Calculated properties

r2SCAN+D3(BJ) gives the monoclinic Hf2Ti4In3 (100) surface (No. 12) (20.7 Å film) a work function φ of 3.9 eV. r2SCAN+D3(BJ)-ATM predicts that the orthorhombic Ca2ZrO4 (010) surface (No. 55) (19.6 Å film) has an E_surf of 1.4 J/m^2. r2SCAN+SOC predicts that tetragonal CaLaCo4P4 (No. 123) has a total magnetic moment per atom of 0.3 μB per atom. GGA-PBEsol gives the tetragonal rubidium copper trifluoride (100) surface (No. 140) (8.8 Å film) a D(E) averaged from about 0.2 eV below to about 0.2 eV above EF of 0.253 states/eV per atom. PBEsol+SOC predicts that cubic BaPt4In (No. 216) (remark: doubtful) has a D(E) averaged from about 0.4 eV below to about 0.4 eV above EF of 0.439 states/eV per atom. HSE gives an ultrathin sheet of monoclinic HPbOI (No. 12) (2 layers) an E_vac − E_VBM of 6.2 eV. MACE-MPA-0 (machine-learned potential) predicts that a neutral Te-on-Ta antisite (Te(Ta)) in rhombohedral K3TaSeTe3 (No. 160) (32-atom cell, from the pure elements) has a formation enthalpy of 2.0 eV. GGA-PBEsol predicts that Mg2LaPt2 (I4/mmm) has a D(E) averaged from about 0.2 eV below to about 0.2 eV above EF of 0.445 states/eV per atom. r²SCAN gives a neutral As-on-P antisite (site 1 of 2) in In3Ga5P2As6 (P1) (32-atom cell) a theoretical largest eigenvalue gap in the neighborhood of the Fermi level of 0.449 eV and a theoretical energy separation between the highest filled and lowest empty states of 0.449 eV. DD-r2SCANH predicts that triclinic scandium(III) telluride (No. 2) has a theoretical largest eigenvalue gap in the neighborhood of the Fermi level of 1.012 eV and a theoretical energy separation between the highest filled and lowest empty states of 1.012 eV. r²SCAN gives a Nb substitutional (Nb(Al)) in orthorhombic aluminum (No. 71) (1 in 48) (remark: doubtful) a substitutional energy of -1.0 eV. GGA-PBEsol gives cubic Tl2MnBr6 (No. 225) a total magnetic moment per atom of 0.3 μB per atom.